Simulation summary

TiMo (space group Cmmm) / DFT (PBE) / density of states within about 0.2 eV of the Fermi level 1.226 states/eV per atom / mean Fermi velocity 4.335 10⁵ m/s
RuOs (space group C2/m) / DFT (r2SCAN) / density of states within about 0.4 eV of the Fermi level 0.701 states/eV per atom
barite-type KO4Cl(001), film 10.9 angstroms in thickness / PBE+D3(BJ) (remark: doubtful: it includes the strain energy of another functional's geometry) / surface energy 0.21 J/m²
MnP-type NiSi (space group Pnma), gallium-for-silicon substitution (GaSi), on 1 of 16 sublattice sites / DFT (PBEsol) / density of states within about 0.4 eV of the Fermi level 0.263 states/eV per atom
Bi2InSbTe6 (space group Pm) / PET-OMAD-S+D3(BJ) (machine-learned potential) / energy of formation -0.20 eV per atom
Sb3Al2GaP2As4 (space group Cm) / DFT (PBE) / energy of mixing from Sb3Ga3P2As4 and Sb3Al3P2As4 in the Cm structure 2.471 meV/atom
AgPt (space group P4/mmm) / DFT (PBE) / volume 16.6 Å³ per atom
TaNbP2 (space group Imm2), Zr substituting for Ta, 1 in 9 / DFT (PBEsol) / lattice constant a 3.309 Å / lattice constant b 3.331 Å / lattice constant c 11.34 Å / mean distance from the doped site to its 6 nearest neighbours 2.568 Å / change in volume per atom 0.908 %
TiVGeSi3(100) (space group C2), film 4.1 angstroms in thickness / DFT (PBE) / density of states within about 0.2 eV of the Fermi level 0.502 states/eV per atom
Fe2GeSi(010) (space group Pmn21), film 16.5 angstroms in thickness / DFT (PBEsol) / density of states within about 0.2 eV of the Fermi level 0.768 states/eV per atom / spin polarisation near the Fermi level -39.25 % / largest spin moment on one atom 2.067 μB
GeCrTe3, two-dimensional structure / hybrid DFT (HSE06) (remark: doubtful: the step to a band edge, which was taken from another method's bands, may not hold here) / calculated band gap 0.84 eV
h-ScN(11-20) (space group P63/mmc), film 5.5 angstroms in thickness / DFT (PBEsol) / ionization potential 3.21 eV
ZrMoS4 (space group P-6m2), titanium-for-zirconium substitution (TiZr), on 1 of 4 sublattice sites / DFT (LDA) / density of states within about 0.4 eV of the Fermi level 0.209 states/eV per atom
PbGeSi (space group Cm) / MACE-MPA-0 (machine-learned potential) / energy of formation 0.25 eV per atom
GeSb2Se4 (space group R3m), neutral germanium on the selenium site (GeSe) (next to 3 Sb), 28 atoms per supercell / DFT (PBEsol) / calculated gap between filled and empty levels 0.000 eV
Li4CaMgSi2 (space group R3m), (11-20) surface, 11.2 Å film / r2SCAN+D4 (remark: doubtful: it includes the strain energy of another functional's geometry) / surface energy 0.81 J/m²
ZrTi4N5 (space group Immm), (001) surface, 7.6 Å film / DFT (PBEsol) / mean distance to the nearest neighbour 2.013 Å / distance between the film's outermost nuclei 6.016 Å / shortest distance between two atoms 1.963 Å
Co3Pt2Cu3 (space group P-4m2), silver-for-platinum substitution (AgPt) (next to 8 Co and 4 Cu), 12.5% Ag doping / DFT (PBEsol) / density of states within about 0.4 eV of the Fermi level 1.004 states/eV per atom / spin polarisation near the Fermi level -64.00 % / net spin moment of the cell 23.23 μB / largest spin moment on one atom 1.751 μB
ferroelectric NaNO2, selenium-for-nitrogen substitution (SeN), on 1 of 8 sublattice sites / DFT (PBEsol) (remark: doubtful) / largest spin moment on one atom 0.324 μB
B2 ZrRu (space group Pm-3m), (110) surface, 13.7 Å film / DFT (PBEsol) / mean distance to the nearest neighbour 2.738 Å / distance between the film's outermost nuclei 11.51 Å / shortest distance between two atoms 2.623 Å
CaMnBi2 (space group P4/nmm) / DFT (PBE) (remark: not the ground state) / net moment 0.95 μB per atom
W2SSe3 (space group P3m1), neutral tungsten on the selenium site (WSe) (site 1 of 3), 24 atoms per supercell / r2SCAN+rVV10 (remark: doubtful) / net spin moment of the cell 2 μB
GaAlO3 (space group Cc), phosphorus-for-oxygen substitution (PO) (next to 1 Al and 2 Ga), on 1 of 24 sublattice sites / PBE+D3(BJ) / net spin moment of the cell 1 μB / largest spin moment on one atom 0.361 μB
YInSc4Al4N10 (space group P-1) / DFT (PBE) / density 4.830 g/cm³ / mean distance to the nearest neighbour 2.125 Å / lattice constant a 5.427 Å / lattice constant b 6.190 Å / lattice constant c 7.093 Å / mean distance from Y to its 6 nearest neighbours 2.330 Å